With GGA-PBE, we obtain for a (110) film of WSi2 (about 9 Å thick, with Ta for the outermost W) a WF of 3.8 eV.
Experiment gives Sb (rhombohedral, R-3m) a work function of 4.55 eV. Calculations on the rhombohedral antimony(0001) surface in R-3m (7.4 Å thick film) with GGA-PBEsol yield a WF of 4.4 eV.